First-principles data

| compound | system | method | remark | result |
|---|---|---|---|---|
| non-polar Pbcn phase of HfO₂ with 12.5% of the cations replaced by Te | fully relaxed, single Hf₂₈Te₄O₆₄ SQS | r2SCAN+rVV10 | - | effective coordination number (ECN) of Te 4.9; mean bond length at Te sites 2.073 angstrom; effective coordination number (ECN) of Hf 5.9; mean bond length at Hf sites 2.090 angstrom; effective coordination number (ECN) of O 2.9; mean bond length at O sites 2.089 angstrom |
| polar orthorhombic (Pca21) Hf0.5Zr0.5O2 with Te on 12.5% of the cation sites | stress-free, one quasi-random Hf14Zr14Te4O64 cell | r2SCAN+rVV10 | - | effective coordination number (ECN) of Te 4.6; mean bond length at Te sites 2.065 angstrom; effective coordination number (ECN) of Hf 6.8; mean bond length at Hf sites 2.137 angstrom; effective coordination number (ECN) of Zr 6.7; mean bond length at Zr sites 2.149 angstrom |
| tetragonal Hf₀.₅Zr₀.₅O₂:Te (P42/nmc, Te at 3.12% of cations) | fully relaxed, single Zr₁₆Hf₁₅TeO₆₄ SQS | r2SCAN+rVV10 | - | effective coordination number (ECN) of Te 4.7; mean bond length at Te sites 2.072 angstrom; effective coordination number (ECN) of Hf 6.5; mean bond length at Hf sites 2.137 angstrom; effective coordination number (ECN) of Zr 6.6; mean bond length at Zr sites 2.150 angstrom |
| Te-substituted anatase TiO₂ (1 Te on Ti sites per 8 formula units) | stress-free, space group Cm | r2SCAN+rVV10 | not checked against measurements | ECN of Te 5; largest deviation of Te from its ideal lattice site 0.13 angstrom; largest deviation of O from its ideal lattice site 0.33 angstrom |
| polar orthorhombic (Pca21) HfO2 with Te on 3.12% of the cation sites | stress-free, one quasi-random Hf31TeO64 cell | r2SCAN+rVV10 | - | effective coordination number (ECN) of Te 4.8; mean bond length at Te sites 2.077 angstrom; effective coordination number (ECN) of Hf 6.8; mean bond length at Hf sites 2.133 angstrom; effective coordination number (ECN) of O 3.4; mean bond length at O sites 2.130 angstrom |
| Te-doped antipolar orthorhombic Pbca HfO₂ with 6.25% of the cation sites occupied by Te | fully relaxed, single Hf₃₀Te₂O₆₄ SQS | r2SCAN+rVV10 | - | effective coordination number (ECN) of Te 4.9; mean bond length at Te sites 2.095 angstrom; effective coordination number (ECN) of Hf 6.9; mean bond length at Hf sites 2.137 angstrom; effective coordination number (ECN) of O 3.4; mean bond length at O sites 2.133 angstrom |
| tetragonal (P42/nmc) ZrO2 with Te on 6.25% of the cation sites | stress-free, one quasi-random Zr30Te2O64 cell | r2SCAN+rVV10 | - | effective coordination number (ECN) of Te 4.4; mean bond length at Te sites 2.057 angstrom; effective coordination number (ECN) of Zr 6.5; mean bond length at Zr sites 2.150 angstrom; effective coordination number (ECN) of O 3.2; mean bond length at O sites 2.146 angstrom |